At the HSE06@PBE level, a (001)-oriented surface of monoclinic HfO2 (10.3 Å film) shows an E_vac − E_VBM of 8.33 eV.